Q: What does LDA give for Mn2HfTiO6 (R3) (-1% biaxial strain in the (0001) plane)?
A: The largest local spin magnetic moment μ_spin is 3.978 μ_B, the ΔE vs. the undeformed cell is 1.948 meV/atom and the direction-averaged in-plane stress σip (positive for tension) is -2.698 GPa.

Task: estimate the PBE result for strontium tin manganese oxide (Sr2SnMnO6) (P4/mmm) (remark: not the ground state).
Answer: largest local spin magnetic moment μ_spin 2.699 μ_B

Task: estimate the PBE+U result for GeMnFe3O7 (P63).
Answer: largest local spin magnetic moment μ_spin 3.730 μ_B

Q: What does r2SCAN give for sodium barium cobalt fluoride (NaBaCoF6) (Cc)?
A: The largest local spin magnetic moment μ_spin is 3.250 μ_B.

Q: What does r2SCAN give for cesium copper nickel oxide (Cs3CuNiO4) (Cmcm)?
A: The largest local spin magnetic moment μ_spin is 0.000 μ_B.

Task: estimate the PBE result for niobium manganese silicide (Nb3Mn8Si) (P3m1).
Answer: largest local spin magnetic moment μ_spin 0.980 μ_B

Q: What does PBEsol+U give for Mg2VO4 (Fd-3m) (spins alternating (001) planes)?
A: The largest local spin magnetic moment μ_spin is 1.138 μ_B.

Task: estimate the PBE result for Ca3Ge2Mn3Si (P6_3/mmc).
Answer: largest local spin magnetic moment μ_spin 3.720 μ_B